DFT results

fcc Ir(111) / 1 atomic plane of bcc Mo(110) / fcc Ir(111) junction, layers given from bottom to top, coincidence supercell of 15:14:15 surface cells, strain ≤ 1.4%, close-packed directions rotated by 11° then 11° from one crystal to the next, leads in twin orientation
functional: r²SCAN
remark: an idealized interface; a layer is distorted or partly rebuilt
net Bader charge per unit area of the lower Ir: -5.5 e/nm²
net areal charge of the Mo from Bader (QTAIM) partitioning: 11.0 e/nm²
electrons lost per unit area by the upper Ir (Bader analysis, negative if gained): -5.5 e/nm²

benzaldehyde adsorbed on Si(100)-(2×1), with one H on each dimer atom, molecular adsorption, coverage 0.85 nm⁻²
functional: RPBE-D3//r2SCAN+rVV10
remark: not checked against measurements; at best metastable, as a reacted form is lower in r2SCAN+rVV10
electronic adsorption energy ΔE_ads, exothermic negative: -0.34 eV

the gas-phase reaction Zr(MeCp)H3 → Zr(MeCp)H2 + H
functional: ωB97M-V//PBE0-D3(BJ)
remark: not checked against measurements
bond dissociation enthalpy at 298 K: 309.0 kJ/mol
reaction Gibbs energy, Δ_rG, at T = 298 K and p = 1 bar: 272 kJ/mol
reaction Gibbs energy, Δ_rG, at T = 500 K and p = 1 bar: 246 kJ/mol
reaction Gibbs energy, Δ_rG, at T = 700 K and p = 1 bar: 219 kJ/mol

gas-phase reaction SiHCl3 → SiHCl2 + Cl
functional: ωB97M-V//PBE0-D3(BJ)
remark: not checked against measurements
heat of reaction, ΔH, at 298 K: 467.2 kJ/mol

clean W(110), tetrakis(tert-butoxo)hafnium adsorbed on a full inhibitor layer of bis(dimethylamino)dimethylsilane (bound by SiMe2(NMe2)2 → SiC4H12N* + C2H6N*; 1.3 per nm²), less one molecule per cell,, 1.48 nm² supercell
functional: rev-vdW-DF2//r2SCAN+rVV10
remark: not checked against measurements; crowded by its periodic images
energy change on adsorption of the intact molecule (negative if bound): -0.59 eV

surface reaction CH(a) → C(a) + H(a) on the Ru(10-11) facet
functional: harmonic transition-state theory on RPBE//rev-vdW-DF2
log10 of the forward rate constant in s⁻¹ at 200 °C: 4.4
log10 of the forward rate constant in s⁻¹ at 300 °C: 6.0
log10 of the forward rate constant in s⁻¹ at 400 °C: 7.1
log10 of the reverse rate constant in s⁻¹ at 300 °C, per site at unit coverages: 4.9

L12 TiPt3 (Pm-3m), r2SCAN structure
functional: LAK
mean Fermi velocity v_F: 4.86 ×10⁵ m/s

rutile (O2Ti), Fe_Ti, charge +2, spin 2, about Cs symmetry, nucleus: O with 3 Ti at 1.91 to 2.01 Å, 4.09 Å from the atom with the most spin, mean of 2 alike
functional: r2SCAN on HSE06 geometries
remark: in a test radical the isotropic part was over 25% off the all-electron value
¹⁷O Fermi contact term: -1.27 MHz
¹⁷O anisotropic hfi parameter (A∥ − a)/2: -1.22 MHz